Calculated properties

Fe2Sb3 [R-3c] (+0.75% biaxial strain in the (0001) plane) was studied in HSE06 (remark: doubtful), where its strain energy equals 0.579 meV per atom and its mean in-plane stress σ∥ (positive = tensile) equals 0.648 GPa. Within PET-MAD-S 1.6 (machine-learned potential), Ta7Cu6 [R-3m, rhombohedral] (+1% biaxial strain in the (0001) plane) is found to have a strain energy of 3.381 meV per atom and a mean in-plane stress σ∥ (positive = tensile) of 3.521 GPa. Sr2GeO4 [Fddd, orthorhombic] (-0.8% uniaxial strain along [100]) was studied in PBEsol, where its strain energy equals 0.442 meV per atom and its uniaxial normal stress (compression negative) equals -0.964 GPa. ZrSnSi2O8 [I-4, tetragonal] (+3% biaxial strain in the (001) plane, other dimensions held) was studied in SevenNet-0 (machine-learned potential), where its strain energy equals 29.53 meV per atom and its mean in-plane stress σ∥ (positive = tensile) equals 14.67 GPa. MgCd2Zn2O5 [I-4m2, tetragonal] (+1.6% biaxial strain in the (001) plane, other dimensions held) was studied in MACE-MPA-0 (machine-learned potential), where its strain energy equals 4.813 meV per atom and its mean in-plane stress σ∥ (positive = tensile) equals 3.337 GPa. Within PBEsol, In6AlAs6P [R3m, rhombohedral] (-1% biaxial strain in the (0001) plane) is found to have a strain energy of 2.123 meV per atom and a mean in-plane stress σ∥ (positive = tensile) of -1.262 GPa. Within PET-OMat-S (machine-learned potential), Ni3Au4 [I4/mmm, tetragonal] (+2.4% uniaxial strain along [100], other dimensions held) is found to have a strain energy of 4.217 meV per atom and a uniaxial normal stress (compression negative) of 3.634 GPa. Within PET-OMat-S (machine-learned potential), La3Ni2S6 [I4/mmm, tetragonal] (-2.4% biaxial strain in the (001) plane) is found to have a strain energy of 12.90 meV per atom and a mean in-plane stress σ∥ (positive = tensile) of -4.098 GPa. Within MEAM (force field), TiCo7 [P-6m2] (+0.75% biaxial strain in the (0001) plane) is found to have a strain energy of 1.411 meV per atom and a mean in-plane stress σ∥ (positive = tensile) of 2.599 GPa. Within PBEsol, Si2CO6 [C2, monoclinic] (+1.5% biaxial strain in the (001) plane) is found to have a strain energy of 1.834 meV per atom and a mean in-plane stress σ∥ (positive = tensile) of 2.283 GPa. Within r2SCAN+D3(BJ), W4S4Te3Se [Cm, monoclinic] (-2.4% uniaxial strain along [010]) is found to have a strain energy of 8.031 meV per atom and a uniaxial normal stress (compression negative) of -5.165 GPa. Within PBEsol+D3(BJ), GaAl4N5 [I-4, tetragonal] (+2% uniaxial strain along [110]) is found to have a strain energy of 3.161 meV per atom and a uniaxial normal stress (compression negative) of 4.861 GPa.